First-principles data

Compound	Symmetry	System	Method	Remark	Result
rutile TiO2 with 1 Sr for Ti and 2 interstitial H in 8 formula units	-	lowest arrangement found, stress-free, space group Cm	DFT-LDA	not checked against measurements; the rutile cell is partly reconstructed; one mode may be slightly unstable	theoretical energy gap 2.4 eV
pre-reaction complex of the gas-phase ligand exchange TiCl4 + SiH3N(CH3)2 → Ti(N(CH3)2)Cl3 + SiH3Cl	-	singlet	ωB97X-D3(BJ)	-	Ti-Cl bond length (bond that breaks during the reaction) 2.22 Å; Mayer bond order of the Ti–Cl bond broken in the reaction 1.05; Si-N bond length (bond that breaks during the reaction) 1.80 Å; Mayer bond order of the Si–N bond broken in the reaction 0.83; separation of the titanium and nitrogen atoms between which the reaction forms a bond 2.33 Å; Ti-N Mayer bond order (bond formed by the reaction) 0.37
Co(0001) with adsorbed CF4	-	-	rev-vdW-DF2	this method missed its lab check	adsorption energy ΔE_ads (exothermic negative) -0.14 eV; ΔE_f (vs. HF(g), CH4(g), H2(g)) 2.37 eV
surface reaction CH3C(O)CHC(O)O_ads → CH3C(CH)O_ads + CO2_ads over Cu(111)	-	-	harmonic transition-state theory on r²SCAN+rVV10//rev-vdW-DF2	the same calculation in rev-vdW-DF2 missed its lab check on barriers	log10 of the forward rate constant in s⁻¹ at 200 °C 4.9; log10 of the forward rate constant in s⁻¹ at 300 °C 6.5; log10 of the forward rate constant in s⁻¹ at 400 °C 7.6; log10 of the backward rate constant in site⁻¹ s⁻¹ at 300 °C and unit coverages 6.8
interstitial H in amorphous In-Ga oxide (In:Ga = 1:5)	-	180-atom sample no. 4, Fermi level at the conduction band minimum, against ½H2	DD-PBE0	a learned potential made the glass; not checked against measurements; includes a lasting rearrangement of the glass	formation energy of a hydroxyl with two nearby trapped electrons at the most stable site in charge state -1 -0.66 eV
NbAs	I41md	substrate-free layer, 1.77 nm thick, parallel to the (001) plane, 12 atomic layers, unlike faces with the top one Nb-terminated, with 8.3 O atoms/nm² adsorbed in an ordered layer on the top face, 300 K, current along the less conductive in-plane <100> axis	r²SCAN	not checked against measurements; for the clean film: magnetic here, unlike the bulk, perhaps spuriously	G_bal/G_bal,clean along the same crystal direction 0.952
otherwise H-terminated Si(001)-(2×1) with rebonded SB steps	-	reaction NH3(g) → NH2* + H* (dissociative adsorption) at the two atoms of the upper terrace's last dimer (bare Si and bare Si), 4.73 nm² cell	HSE06-D3(BJ)//r²SCAN+rVV10	not checked against measurements	adsorption energy before reaction (negative if bound) -1.25 eV; ΔE_rxn from the separated reactants to the product -2.25 eV
the gas-phase reaction Bi(nPr)3 → Bi(nPr)2 + nPr	-	-	PBE0-D3(BJ)	not checked against measurements	bond-breaking enthalpy at 298 K 196.5 kJ/mol; ΔS(298 K, 1 bar) for the reaction 204 J/(mol K)
Mo	Im-3m	Ti_Mo at the (112) CTB	PBEsol on r²SCAN geometries	not checked against measurements	E_seg at the site nearest the fault plane, negative for binding 0.130 eV
gas-phase reaction Ru(C2H5)Cp(CO) + Si(OOH)(OSiH3)3 → RuH(OOSi(OSiH3)3)(C2H5)Cp(CO)	-	second reactant: a molecular model of a hydroperoxide; surface modeled: silica	ωB97X-D3(BJ)	a species has a lower, rearranged form	H···O distance for the cleaved bond in the product 3.29 Å; MBO of the broken H–O bond in the product 0.00; new Ru–H bond length in the product 1.56 Å; Mayer bond order of the new Ru-H bond in the product 0.76; new Ru–O bond length in the product 2.04 Å; Mayer bond order of the new Ru-O bond in the product 0.55
surface reaction Ta(CH3)3Cl2(ads) + Al(CH3)2(ads) → Ta(CH3)3Cl(ads) + Al(CH3)2Cl(ads) on Al-terminated Al3Ta(110)	-	-	optB88-vdW//rev-vdW-DF2	this method puts whole depositions too far uphill; an adsorbed state has a lower form, perhaps behind a barrier	surface reaction energy ΔE, each adsorbate in its own cell -2.05 eV
NiZnSb	F-43m	-	r²SCAN	not checked against measurements	percentage Sb s character of the projected density of states at the Fermi level 3 %; Sb p-state weight in the summed PDOS at E_F 42 %
N3≡Si• dangling bond near the Si3N4/GaN polar-face interfaces	-	5.1 Å into the amorphous Si3N4 from interface 2, the N face, (000-1), of GaN against Si3N4, total charge 0, reaction: Si• + HF → Si-F + H	r²SCAN	one path at one site in one model; the start was held apart, and is no minimum; the path dips below its start; not checked against measurements	E_IS relative to neutral DB + HF(g) -0.34 eV
Al	Fm-3m	H hopping between interstitial positions, no tunneling	r²SCAN + harmonic transition-state theory	this method missed its lab check on activation energies	log10 of the diffusion coefficient in m²/s at 100 °C -9.1; log10 of the diffusion coefficient in m²/s at 400 °C -7.9; log10 of the diffusion coefficient in m²/s at 800 °C -7.4; Arrhenius activation energy E_a of diffusion at 400 °C 0.19 eV; log₁₀[D₀/(m² s⁻¹)] at 400 °C -6.5
adsorbed layer of CO on Al-terminated Al3Ti(110)	-	1.4 nm² cell	rev-vdW-DF2	the surface itself rearranges; at best metastable in rev-vdW-DF2; a forced packing, past saturation	surface work function at 15.0 adsorbates/nm² 4.90 eV
a free-standing (0001) film of 6 cation layers cut from wurtzite (P63mc) AlN	-	2×2 cell, with 3 × (F⁻ added on the positive face and H⁺ added on the negative face) per 33 Å² cell	r²SCAN+rVV10	not checked against measurements	tensile (+) or compressive (−) surface stress along the cell's 6.20 Å axis 2.01 N/m; in-plane surface stress normal to the 6.20 Å lattice vector (positive = tensile) 0.29 N/m; absolute shear surface stress along the 6.20 Å lattice vector 0.01 N/m